| crystal | space group | system | theory | remark | VBM depth below vacuum [eV] |
|---|---|---|---|---|---|
| LiGaO2 | Pna21 | (010) surface, ending in LiGaO2 over LiGaO2, from the bulk band edges | HSE06 | - | 7.93 |
| (210) NaCl-type SrS surface | - | outermost layer a half layer of SrS, subsurface SrS, from the bulk band edges | r2SCAN+rVV10 | - | 4.89 |
| (11-1) monoclinic C4H4N4O2Zn surface | #14 | outermost layer a half layer of O2H2, subsurface N, from the bulk band edges | r2SCAN+rVV10 | - | 7.66 |
| (01-12) rhombohedral HfBa4O6 surface | #167 | outermost layer a half layer of Ba, subsurface O, from the bulk band edges | r2SCAN | - | 2.54 |
| (001) monoclinic Zn2K2Si8O19 surface | #5 | outermost layer a half layer of O, subsurface O and SiO, from the bulk band edges | HSE06 | - | 8.39 |
| (213) tetragonal YPS4 surface | #142 | outermost layer S (out of PS), subsurface 2 S (out of Y2S2), S, 2 S, 2 Y (out of Y2S2), P (out of PS) and P3S3, from the bulk band edges | r2SCAN | - | 6.72 |
| (001) monoclinic ScYSrTe4 surface | #10 | outermost layer a half layer of Sr, subsurface 2 Te, from the bulk band edges | r2SCAN+rVV10 | - | 2.59 |
| (10-2) monoclinic VMgBiO5 surface | #14 | outermost layer a half layer of O, subsurface a half layer of O and Mg, from the bulk band edges | HSE06 | - | 8.24 |
| (110) tetragonal MgAg2GeTe4 surface | #121 | outermost layer MgGeTe2, subsurface Te, from the bulk band edges | r2SCAN+rVV10 | - | 5.19 |
| C4H14CdCl4N2 | P21/c | (011) surface, ending in Cl over Cd2Cl2, from the bulk band edges | HSE06 | - | 8.09 |
| (221) orthorhombic VMg2BiO6 surface | #63 | outermost layer a half layer of O, subsurface a half layer of O and O, from the bulk band edges | r2SCAN | - | 7.28 |
| (20-1) monoclinic InSb2S4Cl surface | #12 | outermost layer Cl (out of Sb2Cl), subsurface In, from the bulk band edges | r2SCAN+rVV10 | - | 6.59 |
| (10-14) rhombohedral ScLiS2 surface | #166 | outermost layer ScLiS2, subsurface ScLiS2, from the bulk band edges | r2SCAN | - | 5.67 |
| (10-10) trigonal Nb2Mg4O9 surface | #165 | outermost layer Mg2O2, subsurface O, from the bulk band edges | HSE06 | - | 7.01 |
| Sr6GaN5 | P63/mcm | (10-11) surface, ending in GaN over Sr, from the bulk band edges | r2SCAN | - | 2.72 |
| (011) orthorhombic MgCaB14 surface | #74 | outermost layer CaB2, subsurface 2 B, from the bulk band edges | HSE06 | - | 5.19 |
| (010) monoclinic Cs2RbFeC6N6 surface | #14 | outermost layer N (out of CN2), subsurface CN (out of CN2), C, Cs, N, C, RbFe, C, N, Cs, C, CN2, CN2 and C, from the bulk band edges | r2SCAN | - | 6.68 |
| (010) orthorhombic ZnBaOS surface | #63 | outermost layer S, subsurface Ba, from the bulk band edges | r2SCAN | - | 5.72 |
| ZnInGaTeSe3 | P1 | (001) surface, ending in half a plane of Te over Se, from the bulk band edges | HSE06 | - | 6.29 |
| (100) tetragonal ZnSrAsF surface | #129 | outermost layer ZnSrAsF, subsurface ZnSrAsF, from the bulk band edges | HSE06 | - | 3.91 |
| (001) monoclinic Al7BN8 surface | #8 | outermost layer AlBN2, subsurface Al2N2, from the bulk band edges | HSE06 | - | 6.99 |
| (001) monoclinic Ti4Ba3O9 surface | #5 | outermost layer Ti, subsurface 3 O, from the bulk band edges | r2SCAN+U | - | 3.20 |
| (100) alpha-Cu2BaS2 surface | - | outermost layer Ba, subsurface S, from the bulk band edges | HSE06 | - | 3.31 |
| (101) monoclinic Rb2C6O4Br2·2H2O surface | #14 | outermost layer Rb (out of RbC2O2H), subsurface Br, a half layer of H, O, C, C2O2H (out of RbC2O2H), RbC2O2H, C, O, Br, 2 H, Br, O, C, RbC2O2H and RbC2O2H, from the bulk band edges | HSE06 | - | 5.00 |
| (100) orthorhombic TiNdO3 surface | #62 | outermost layer 2 O, subsurface Nd, from the bulk band edges | r2SCAN+U | 4f levels left out | 3.32 |
| (112) orthorhombic VScO4 surface | #63 | outermost layer O, subsurface O, O and VO, from the bulk band edges | HSE06 | - | 8.92 |
| Li3AuS2 | Ibam | (121) surface, ending in half a plane of Au over Li, from the bulk band edges | HSE06 | - | 4.94 |
| (001) monoclinic BiAsN surface | #8 | outermost layer Bi, subsurface As, from the bulk band edges | r2SCAN+rVV10 | - | 3.98 |
| (010) orthorhombic FeSr4SbO8 surface | #65 | outermost layer 2 O, subsurface 2 Sr, from the bulk band edges | r2SCAN+U | - | 3.74 |
| (101) zircon-type VTmO4 surface | - | outermost layer Tm, subsurface 2 O, from the bulk band edges | r2SCAN | 4f levels left out | 6.24 |
| (001) beta-SnF2 surface | #19 | outermost layer F, subsurface Sn, from the bulk band edges | HSE06 | - | 6.25 |
| Mg2Ta2O7 | P-1 | (100) surface, ending in Mg over O, from the bulk band edges | HSE06 | - | 7.87 |